Calculations on monoclinic CuF2·2H2O [#12] with r²SCAN+U+rVV10 yield a cell volume per atom of 8.0 Å3/atom.
Calculations on rhombohedral Hf3PdS6 [#148] with r2SCAN yield a cell volume per atom of 20.6 Å3/atom.
With r2SCAN, we obtain for hexagonal ordered BaGe2.5Si1.5O9 [#174] a cell volume per atom of 13.5 Å3/atom.
Calculations on monoclinic CaO11P2Ta2 [#15] with r2SCAN yield a cell volume per atom of 13.2 Å3/atom.
With r2SCAN, we obtain for tetragonal AuCo2Sc5 [#140] a cell volume per atom of 18.9 Å3/atom.
With r²SCAN+U+rVV10, we obtain for monoclinic Cl5HgKMn [#15] a cell volume per atom of 27.6 Å3/atom.
With r²SCAN+rVV10, we obtain for hexagonal ordered K2NaAs0.5P0.5 [#187] a cell volume per atom of 30.7 Å3/atom.
With r2SCAN, we obtain for monoclinic CrMo8W2 [#12] a cell volume per atom of 15.4 Å3/atom.
Calculations on Pt2SnS3 [P-3m1] with r2SCAN yield a cell volume per atom of 19.5 Å3/atom.
Calculations on Sc2Pt2GaAl3 [Cm] with r2SCAN yield a cell volume per atom of 17.2 Å3/atom.
Calculations on Ti3PO [Cmcm] with r2SCAN yield a cell volume per atom of 12.6 Å3/atom.
With r2SCAN, we obtain for YUAsO [P4/nmm] a cell volume per atom of 20.3 Å3/atom.
Calculations on trigonal ordered K0.5Li0.5FeBr4 [#147] with r²SCAN+U+rVV10 yield a cell volume per atom of 29.7 Å3/atom.
Calculations on Mn2Ni3Ge [R-3m] with r2SCAN yield a cell volume per atom of 12.5 Å3/atom.
Calculations on orthorhombic Al2BaLa3 [#26] with r2SCAN yield a cell volume per atom of 32.5 Å3/atom.
With r2SCAN, we obtain for monoclinic C2HgO6Rb2 [#12] a cell volume per atom of 16.3 Å3/atom.